Compound; Space group; Method; Remark; Energy of mixing from SnSiO4 and GeSiO4 in the C2 structure [meV/atom]
ordered Sn₀.₂₅Ge₀.₂₅Si₀.₅O₂; No. 1; HSEsol; doubtful: it includes the strain energy of another functional's geometry; -6.351